formula; functional; remark; result
bond scission in HCHO* yielding HCO* + H* on hexagonal MoSi₂(10-11) terminated by Si atoms; rev-vdW-DF2; -; "C-H bond length in the transition state (breaking bond) 1.61 Å; magnitude of the imaginary vibrational wavenumber at the saddle point, slab kept rigid 997 cm-1; net Bader charge on the adsorbate in the activated complex -1.64 e; ZPE difference between transition state and initial state -0.16 eV"
surface reaction CHCHCCHO* + O* ⟶ CHCHCCO* + OH* on the Ir(111) slab; rev-vdW-DF2; -; "C-H bond length in the transition state (breaking bond) 1.43 Å; r(H···O) of the newly forming bond in the transition structure 1.26 Å; magnitude of the imaginary vibrational wavenumber at the saddle point, slab kept rigid 1631 cm-1; net Bader charge on the adsorbate in the activated complex -1.29 e; ZPE difference between transition state and initial state -0.16 eV"
dissociation of adsorbed cyclo[CH₂CH₂CH₂CH₂CH₂CH₂] into cyclo[CH₂CH₂CH₂CH₂CH₂CH]* and H* on Rh(111); rev-vdW-DF2; -; "C-H bond length in the transition state (breaking bond) 1.61 Å; magnitude of the imaginary vibrational wavenumber at the saddle point, slab kept rigid 868 cm-1; net Bader charge on the adsorbate in the activated complex 0.03 e; ZPE difference between transition state and initial state -0.13 eV"
CH₂N* → HCN* + H* on Mo(110); rev-vdW-DF2; -; "C-H bond length in the transition state (breaking bond) 1.35 Å; magnitude of the imaginary vibrational wavenumber at the saddle point, slab kept rigid 372 cm-1; net Bader charge on the adsorbate in the activated complex -1.29 e; ZPE difference between transition state and initial state -0.16 eV"
reaction Ti(C6H6)2* → Ti(cyclo[CCHCHCHCHCH])(C6H6)* + H* on Si-terminated C49-TiSi2(021) (axes a < c < b); rev-vdW-DF2; -; "C-H bond length in the transition state (breaking bond) 1.70 Å; magnitude of the imaginary vibrational wavenumber at the saddle point, slab kept rigid 220 cm-1; net Bader charge on the adsorbate in the activated complex -0.28 e; ZPE difference between transition state and initial state -0.13 eV"
the reaction CH3CH2CH2CH3* → CH3CH2CH2CH2* + H* on Co(0001); rev-vdW-DF2; -; "C-H bond length in the transition state (breaking bond) 1.63 Å; magnitude of the imaginary vibrational wavenumber at the saddle point, slab kept rigid 856 cm-1; net Bader charge on the adsorbate in the activated complex -0.22 e; ZPE difference between transition state and initial state -0.16 eV"
the reaction CH3CCH* → CH3CC* + H* on Cu(111); rev-vdW-DF2; -; "C-H bond length in the transition state (breaking bond) 1.43 Å; magnitude of the imaginary vibrational wavenumber at the saddle point, slab kept rigid 954 cm-1; net Bader charge on the adsorbate in the activated complex -0.33 e; ZPE difference between transition state and initial state -0.21 eV"
the reaction CH3CH2CH2C* → CH3CH2CHC* + H* on Ni(111); rev-vdW-DF2; -; "C-H bond length in the transition state (breaking bond) 1.56 Å; magnitude of the imaginary vibrational wavenumber at the saddle point, slab kept rigid 944 cm-1; net Bader charge on the adsorbate in the activated complex -0.39 e; ZPE difference between transition state and initial state -0.15 eV"
CH₃C(C)CHCCH₃* → CH₃C(C)CHCCH₂* + H* on Ru(0001); rev-vdW-DF2; -; "C-H bond length in the transition state (breaking bond) 1.56 Å; magnitude of the imaginary vibrational wavenumber at the saddle point, slab kept rigid 951 cm-1; net Bader charge on the adsorbate in the activated complex -0.88 e; ZPE difference between transition state and initial state -0.14 eV"
the reaction cyclo[CH2CH2CH2CHCH]* → cyclo[CH2CH2CHCHCH]* + H* on Ni/Si-terminated NiSi(111); rev-vdW-DF2; -; "C-H bond length in the transition state (breaking bond) 1.46 Å; magnitude of the imaginary vibrational wavenumber at the saddle point, slab kept rigid 799 cm-1; net Bader charge on the adsorbate in the activated complex -0.77 e; ZPE difference between transition state and initial state -0.19 eV"
cleavage of hydrogen from surface-bound CH₃CCH, with CH₃CC and H both staying adsorbed, on CoSi₂(111) terminated by silicon; rev-vdW-DF2; a much lower path may exist; "C-H bond length in the transition state (breaking bond) 1.45 Å; magnitude of the imaginary vibrational wavenumber at the saddle point, slab kept rigid 1075 cm-1; net Bader charge on the adsorbate in the activated complex -1.52 e; ZPE difference between transition state and initial state -0.19 eV"
cleavage of hydrogen from surface-bound C₂H₂, with CHC and H both staying adsorbed, on Mo₃Si(110) terminated by silicon; rev-vdW-DF2; -; "C-H bond length in the transition state (breaking bond) 1.64 Å; magnitude of the imaginary vibrational wavenumber at the saddle point, slab kept rigid 887 cm-1; net Bader charge on the adsorbate in the activated complex -2.02 e; ZPE difference between transition state and initial state -0.15 eV"
CH₃CC(a) → CH₂CC(a) + H(a) on the Al-terminated (001) face of θ-CuAl₂; rev-vdW-DF2; -; "C-H bond length in the transition state (breaking bond) 1.60 Å; magnitude of the imaginary vibrational wavenumber at the saddle point, slab kept rigid 827 cm-1; net Bader charge on the adsorbate in the activated complex -1.96 e; ZPE difference between transition state and initial state -0.19 eV"
CH₃C(CH₂)NC(CH₃)NC(CH₂)CH₂* dissociation to CH₂C(CH₂)NC(CH₃)NC(CH₂)CH₂* + H* on Ni-terminated δ-Ni₂Si(100) (cell axes ordered b < a < c); rev-vdW-DF2; -; "C-H bond length in the transition state (breaking bond) 1.61 Å; magnitude of the imaginary vibrational wavenumber at the saddle point, slab kept rigid 779 cm-1; net Bader charge on the adsorbate in the activated complex -1.19 e; ZPE difference between transition state and initial state -0.16 eV"
the reaction Sc(N(CH3)2)* → Sc(CH3NCH2)* + H* on Al/Sc-terminated Al3Sc(111); rev-vdW-DF2; -; "C-H bond length in the transition state (breaking bond) 1.86 Å; magnitude of the imaginary vibrational wavenumber at the saddle point, slab kept rigid 175 cm-1; net Bader charge on the adsorbate in the activated complex -0.03 e; ZPE difference between transition state and initial state -0.16 eV"
the reaction CH2CHO* + O* → CHCHO* + OH* on W(110); rev-vdW-DF2; -; "C-H bond length in the transition state (breaking bond) 1.53 Å; r(H···O) of the newly forming bond in the transition structure 1.19 Å; magnitude of the imaginary vibrational wavenumber at the saddle point, slab kept rigid 1277 cm-1; net Bader charge on the adsorbate in the activated complex -2.00 e; ZPE difference between transition state and initial state -0.11 eV"